DFT results

* ScSI in Pmmn, on the r2SCAN+rVV10 structure: HSE06 hybrid DFT calculated minimum direct band gap 2.74 eV